[r²SCAN+U+rVV10 shifted to the HSE06 gap] KTi2Cl7 [P21/m]: refractive index at long wavelengths = 1.86, electronic permittivity = 3.46, refractive index at 589 nm = 1.92, birefringence at long wavelengths = 0.106, birefringence at 589 nm = 0.141, Abbe number = 16